{"formula": "fourth transition state in the aqueous cleavage of the Zr-O bond of ZrF3-OZr(OH)3 (a cluster model of ZrO2) by H2O2 (keeping its O-O bond)", "case": "3 further explicit waters, etchant at 1 mol/L, a path on which the metal first binds the new group; at this point: 2 H transfers", "xc": "ωB97M-V/SMD//B3LYP-D4", "Wiberg index of the scissile Zr–O bond to the leaving group": 0.34, "central Zr atomic charge (IAO) [e]": 1.87, "intrinsic atomic orbital (IAO) charge of the departing oxygen [e]": -0.77}
{"formula": "anation of [ZrF₃(H₂O)₅]⁺ by F⁻ to yield [ZrF₄(H₂O)₄] and H₂O in aqueous medium", "xc": "ωB97M-V/C-PCM//B3LYP-D4 with no outer waters", "remark": "the same calculation in ωB97M-V/SMD missed its lab check", "base-10 logarithm of the binding constant K at 25 °C": 26.5}
{"formula": "amorphous In-Ga-Zn oxide (In:Ga:Zn = 1:2:1)", "case": "In atom (bonded to 6 O at 2.09 to 2.28 Å), defect-free, quenched sample 3", "xc": "HSE06 on r²SCAN geometries", "remark": "such values missed their lab check, which had only other elements; a learned potential made the glass", "C_Q(¹¹⁵In) [MHz]": 138}
{"formula": "Cu-doped Σ17(530)[001] symmetric tilt grain boundary in bcc Mo", "case": "1.15 solute atoms per nm²", "xc": "DFT (r2SCAN)", "remark": "this method missed its lab check", "lowest segregation energy E_seg,min with respect to the most stable solute site in bulk Mo (negative if bound) [eV]": -0.93}
{"formula": "hydroxylated monoclinic ZrO₂ (1̄11) surface with a bridging OH density of 4.5 nm⁻²", "case": "reaction O-H* + MoO2Cl2 → O-MoO2Cl* + HCl, 1.33 nm² cell", "xc": "rev-vdW-DF2//r²SCAN+rVV10", "remark": "not checked against measurements", "adsorbed-product state energy with respect to the isolated reactants [eV]": -2.25, "reaction energy from the separated reactants to the separated products [eV]": -1.67, "reaction energy for desorption of the gaseous product [eV]": 0.58}
{"formula": "anatase-phase TiO₂ in which 1 Mg and 2 Sb replace Ti atoms in a cell of 8 formula units", "case": "lowest arrangement found, stress-free, space group P2", "xc": "DFT-PBEsol", "remark": "not checked against measurements", "softest optical mode frequency at Γ (24 atoms per cell, LO-TO splitting not included) [cm⁻¹]": 65, "highest optic-mode wavenumber at the Brillouin-zone centre (cell of 24 atoms, LO–TO splitting omitted) [cm⁻¹]": 822}
{"formula": "N DB with three Ga back bonds near the Si₃N₄/Al₀.₂₅Ga₀.₇₅N interfaces on the polar faces", "case": "0.9 Å into the Al0.25Ga0.75N from interface 2, the N face, (000-1), of Al0.25Ga0.75N against Si3N4, total charge 0, reaction: N-H + H′2 → N-H′ + HH′", "xc": "RPBE", "remark": "one path at one site in one model; an end point may not be fully relaxed; the path dips below its end; not checked against measurements", "ΔE_rxn [eV]": 0.00}
{"formula": "Ruddlesden-Popper-type Ba₃Hf₂O₇", "case": "stress-free, space group I4/mmm", "xc": "r²SCAN+rVV10", "remark": "not checked against measurements", "average bond length at the Ba sites [Å]": 2.885, "minimum bond length around Ba [Å]": 2.638, "effective coordination number (ECoN) of Ba": 9.8, "maximum displacement d_max of Ba from its ideal site [Å]": 0.06, "average bond length at the Hf sites [Å]": 2.084, "minimum bond length around Hf [Å]": 2.079}
{"formula": "hydroxylated α-Al2O3(0001), with 15.3 bridging OH per nm²", "case": "O atom (in C4H10AlO; bonded to C and Al; accepting an H bond from O) of the adsorbed product of the step O-H* + AlMe2(OiPr) → O-AlMe(OiPr)* + CH4, coverage 0.73 per nm²", "xc": "r²SCAN ΔSCF on r²SCAN+rVV10 geometries", "remark": "not checked against measurements; the product may have lower forms", "shift in oxygen 1s binding energy from that of oxygen bonded to carbon and aluminum in dimethylaluminium isopropoxide vapour [eV]": -1.92, "initial-state part of the O 1s shift (relative to O bonded to C and Al in gaseous AlMe2(OiPr)) [eV]": -1.07, "final-state (screening) part of the O 1s shift (relative to O bonded to C and Al in gaseous AlMe2(OiPr)) [eV]": -0.85}
{"formula": "isolated Cu adatom on H-passivated Si(111) with one H per top-layer Si atom", "case": "unreacted with the surface", "xc": "r²SCAN+rVV10", "remark": "this method missed its lab check; an atom lies within the surface", "binding energy relative to the free atom (positive = bound) [eV]": 2.19}
{"formula": "oxygen vacancy near the HfO₂/GaN(0001) interface", "case": "2.5 Å into the amorphous HfO2 from interface 1, the Ga face, (0001), of GaN against HfO2, at a site bonded to 3 Hf", "xc": "TASK", "remark": "one site in one model; one charge is only metastable; a lower structure may be missing; the same calculation in HSE06 missed its lab check", "Fermi level position above the GaN VBM where the stable charge state changes between +2 and +1 [eV]": 3.57}
{"formula": "otherwise clean Si(001)-2×1", "case": "reaction SiH2Cl* → SiHCl* + H* (decomposition of an adsorbed fragment; the group's H moves to a surface Si atom that is three or more bonds from its site, and its Si atom bonds to a surface Si atom that is two bonds from its site) at the two atoms of one dimer (Si-SiH2Cl and Ge-Cl), 2.36 nm² cell", "xc": "transition-state theory on rev-vdW-DF2//r²SCAN+rVV10", "remark": "r2SCAN+rVV10 missed its lab check on barriers; a bare dimer is flat rather than buckled in some state; a spin crossing wasn't calculated; its electronic state is in doubt", "log₁₀ of the first-order rate constant for barrier crossing at 400 °C, in s⁻¹": 5.9, "log₁₀ of the first-order rate constant for barrier crossing at 600 °C, in s⁻¹": 7.5, "log₁₀ of the first-order rate constant for barrier crossing at 800 °C, in s⁻¹": 8.5, "log₁₀ of the first-order rate constant for barrier crossing at 1000 °C, in s⁻¹": 9.2}